Simulation summary

According to DFT-PBEsol, Ta2VCN2 in Ama2 has a Debye temperature from elastic wave velocities of 558.2 K.

At the DFT-PBEsol level, AlNb2HfC4 in Pmmm shows a Debye temperature from elastic wave velocities of 688.1 K.

At the DFT-PBEsol level, LiYSTe in P3m1 shows a Debye temperature from elastic wave velocities of 217.0 K.

According to DFT-PBEsol, MgGeSe2 in P-3m1 has a Debye temperature from elastic wave velocities of 325.3 K.

According to DFT-PBEsol, Au2AgIn in I-4m2 has a Debye temperature from elastic wave velocities of 175.4 K.

At the DFT-PBEsol level, ordered Hf0.5Ti0.5S2 in Imma shows a Debye temperature from elastic wave velocities of 309.8 K.

According to rVV10+U, ordered LiAlS0.5Se1.5 in C2 has a Debye temperature from elastic wave velocities of 295.0 K.

According to optPBE-vdW, Ca3SSe2 in P-3m1 has a Debye temperature from elastic wave velocities of 364.8 K.